reaction N2H4* → 2 NH2* on Rh(211) precovered with 1.7 hfac per nm², 1.78 nm² cell, hfac: hexafluoroacetylacetonate by optB88-vdW//rev-vdW-DF2 (remark: not checked against measurements; the layer rearranges into a higher form than its reference, and a lower one may exist; the layer has a lower arrangement that the search missed; the search may have missed a lower arrangement of the layer) -> reaction energy (each species adsorbed separately) -1.66 eV
unpassivated Pt(111) surface, reaction Co(C5H5)(CO)* → Co(C5H5)* + CO* (further dissociation; following CoCp(CO)2 → Co(C5H5)(CO)* + CO*; the grafted Co is bonded to three Pt of the surface), 1.07 nm² surface cell by rev-vdW-DF2//r2SCAN+rVV10 (remark: not checked against measurements; its electronic state is in doubt; the initial surface has a lower form) -> reaction energy -0.50 eV
CH3OH* → CH3O* + H* on the Al-terminated D0₂₃ ZrAl3(110) surface by rev-vdW-DF2 (remark: not checked against measurements) -> reaction energy (each species adsorbed separately) -1.32 eV
reaction Al(EtCp)(CH3)* → Al(EtCp)* + CH3* on Al-terminated Ni2Al3(10-11) by r2SCAN+rVV10//rev-vdW-DF2 (remark: this method puts whole depositions too far uphill; an adsorbate's ring lies on the surface, and has nearly left its metal) -> reaction energy (each species adsorbed separately) -0.44 eV
the reaction SiH4* → SiH3* + H* on Si/Ti-terminated C54-TiSi2(131) (axes a < b < c) by rev-vdW-DF2 (remark: not checked against measurements) -> reaction energy (each species adsorbed separately) -0.57 eV
loss of one H atom from adsorbed AlH2Cl to the surface, forming AlHCl* and H*, on Al-terminated NiAl(100) by r2SCAN+rVV10//rev-vdW-DF2 (remark: this method puts whole depositions too far uphill) -> reaction energy (each species adsorbed separately) -0.12 eV
(111) surface of germanium with every outermost atom terminated by a single hydrogen atom, etch step (*Ge)GeCl3 + Cl2(g) → *GeCl + GeCl4(g) (Cl2 breaking the last Ge-Ge back bond; once the site has reacted with 2 HCl), 1.25 nm² surface cell by rev-vdW-DF2//r2SCAN+rVV10 (remark: not checked against measurements; may include the relief of strain in an etched pit) -> reaction energy (from the separated reactants to the separated products) -2.07 eV
W(110)–O(2×1), 0.5 ML, 3-fold hollow, etch step *W + *OH + HBr(g) → *W-Br + H2O(g) (HBr turning OH into H2O; once the site has reacted with 1 HBr), 1.13 nm² surface cell by rev-vdW-DF2//r2SCAN+rVV10 (remark: not checked against measurements; other bonds change too) -> reaction energy (from the separated reactants to the separated products) -0.57 eV, reaction energy (from the separated reactants to the separated products, at the best site found) -0.61 eV, reaction energy (from the separated reactants to the adsorbed products, before desorption) -1.15 eV, desorption energy of the gaseous product 0.59 eV
glassy GeSe, reaction Ge-Ge + HCl → Ge-Cl + H-Ge of one molecule with one Ge-Ge bond, d(Ge–Ge) = 2.5 Å for a single typical bond, attacked Ge: 3 Se, 1 Ge, leaving Ge: 4 Ge at 82/107/112° to the bond by PBE0-D3(BJ) on r2SCAN+rVV10 geometries (remark: the same calculation in r2SCAN+rVV10 missed its lab check on reaction energies; a learned potential made the glass) -> reaction energy (from the free gas and the empty glass, negative if favourable) -0.02 eV
decomposition of surface-bound SiBrI2 to surface-bound SiI2 and Br on Si-terminated ZrSi2(021) (c < a < b) by optB88-vdW//rev-vdW-DF2 (remark: not checked against measurements) -> reaction energy (each species adsorbed separately) -0.77 eV
the reaction HI* → H* + I* on Ru(0001) precovered with 1.9 chd per nm², 1.59 nm² cell, chd: 1,3-cyclohexadiene by rev-vdW-DF2 (remark: not checked against measurements) -> reaction energy (each species adsorbed separately) -2.33 eV
reaction HN(CH3)2* → N(CH3)2* + H* on Al-terminated γ-TiAl(110) precovered with 8.8 C per nm², surface cell area 1.37 nm² by optB88-vdW//rev-vdW-DF2 (remark: not checked against measurements; the surface itself rearranges; the layer rearranges into a lower form than its reference; an adsorbed state may be short-lived; the layer has a lower arrangement that the search missed; may include a further rebuilding of the surface; the layer is metastable) -> reaction energy (each species adsorbed separately) -1.07 eV
N2H4(ads) → NH2NH(ads) + H(ads) on Ir(111) at a PF3 precoverage of 2.9 nm⁻², surface cell area 1.03 nm² by optB88-vdW//rev-vdW-DF2 (remark: not checked against measurements) -> reaction energy (each species adsorbed separately) -0.16 eV
CH3NH2* dissociation to CH3* + NH2* on Mo5Si3(110)-Si by optB88-vdW//rev-vdW-DF2 (remark: not checked against measurements) -> reaction energy (each species adsorbed separately) -1.08 eV
amorphous Ta2O5 surface with an OH density of 4.7 nm⁻², reaction O-Zr(NMe2)3* + H2O → O-Zr(NMe2)2(OH)* + HNMe2 (co-reactant's ligand exchange; following O-H* + Zr(NMe2)4 → O-Zr(NMe2)3* + HNMe2; the grafted Zr is bonded to two O and one OH of the surface), 1.27 nm² surface cell by r2SCAN+rVV10 (remark: not checked against measurements; one patch of a glass that a learned potential made; other bonds change too; the reference surface relaxed to a lower form; the starting fragment isn't quite the equation's) -> reaction energy (from the separated reactants to the separated products) -0.92 eV, reaction energy (from the separated reactants to the adsorbed products, before desorption) -1.80 eV, desorption energy of the gaseous product 0.88 eV
reaction Hf(HN(CH3)2)(N(CH3)2)2Cp(NH)* → Hf(N(CH3)2)2Cp(NH)* + HN(CH3)2* on Hf/N-terminated HfN(100) by optB88-vdW//rev-vdW-DF2 (remark: this method puts whole depositions too far uphill) -> reaction energy (each species adsorbed separately) -0.70 eV